Computed values

* C9H5N (P-1): GW (G0W0@r2SCAN) calculated bandgap 5.19 eV